Calculated properties

Ni₂AgSn (Fm3̄m) by WC => volume per atom 14.2 Å³ per atom
AgGaSSe (Pm), -0.75% (010) biaxial strain by PBE+D3(BJ) => mean biaxial stress (tension positive) -0.919 GPa